Calculated properties

At the r2SCAN molecular dynamics level, the C recoil in SiC (carborundum) (space group F-43m) (PKA coordinated by 4 Si, 184-atom supercell, 0 K, recoil direction [-0.2 -1 -0.57], 29° from the direction to a bonded neighbor, impact parameter 0.9 Å with the Si atom 1.6 Å ahead, single trajectory, PKA energy 35.7 eV) shows a kinetic energy of the struck atom (at 24.54 fs) of 2.10 eV, a kinetic energy of the struck atom (at 36.86 fs) of 1.11 eV, a kinetic energy of the struck atom (at 56.19 fs) of 0.60 eV, a kinetic energy of the struck atom (at 80.79 fs) of 0.25 eV, a kinetic energy of the struck atom (at 121.63 fs) of 0.71 eV and a kinetic energy of the struck atom (at 181.05 fs) of 0.24 eV.
At the r2SCAN molecular dynamics level, the S recoil in MoS2 (moly disulfide) (2H polytype, 3-fold Mo-coordinated, 150-atom supercell at 0 K, r2SCAN+rVV10 lattice constants, recoil ~3° off a bond axis, pointing towards that neighbour, 3° from the nearest bond direction, 47° from the c axis, impact parameter 0.1 Å to the Mo atom 2.4 Å ahead, single trajectory at a 24.8 eV recoil) shows a kinetic energy of the struck atom (at 3.71 fs) of 22.53 eV, a kinetic energy of the struck atom (at 5.69 fs) of 18.06 eV, a kinetic energy of the struck atom (at 7.98 fs) of 9.05 eV, a kinetic energy of the struck atom (at 12.42 fs) of 0.65 eV, a kinetic energy of the struck atom (at 18.01 fs) of 7.20 eV and a kinetic energy of the struck atom (at 26.26 fs) of 7.73 eV.